Calculated properties

At the a collision-limit estimate on PBE0-D3(BJ) level, the gas-phase reaction Rh(thd)3 → Rh(thd)2 + thd (thd: 2,2,6,6-tetramethyl-3,5-heptanedionato) (remark: not checked against measurements) shows a log10 of an upper bound on the high-pressure rate constant in s⁻¹ (200 °C) of -10.1, a log10 of an upper bound on the high-pressure rate constant in s⁻¹ (300 °C) of -4.3 and a log10 of an upper bound on the high-pressure rate constant in s⁻¹ (400 °C) of -0.2.
At the r2SCAN meta-GGA level, the S_Si substitutional defect at the coincidence-site-lattice interface of Si-terminated CoSi2(111) and Ru(0001) (substituting on the most compressed Si site, one solute atom per 0.86 nm², matched at 7:13 surface cells, rotated by 5.2°, Ru strained by 2% and 2%) (remark: not checked against measurements; an idealized interface, with no sites tried inside the Ru) shows a segregation energy from a substitutional site in bulk CoSi2 (negative if bound) of 0.00 eV.
According to r2SCAN + T-matrix and Boltzmann transport, a selenium-for-germanium substitution in zinc-blende Ge0.5Si0.5 (ordered approximant, net defect charge +2 e, 1×10²⁶ defects/m³, e-ph scattering omitted) (remark: this method missed its lab check on dopants that give free carriers; the real, disordered material conducts heat much less well) has a reduction of the lattice thermal conductivity at 300 K of 25 % and an added thermal resistivity at 300 K of 2.7 m K/kW.
At the ωB97M-V//ωB97X-D3(BJ) level, gaseous BiOCl (name: chlorooxobismuth) shows a Bi 6p share of the extra electron's orbital in the relaxed anion of 71 %, a O 2p share of the extra electron's orbital in the relaxed anion of 22 % and a root-mean-square radius of the extra electron's orbital in the relaxed anion of 2.0 Å.